Calculated properties

According to PBE+D3(BJ), PbGeF$_8$ (space group C2/m) has a bulk modulus of 34 GPa.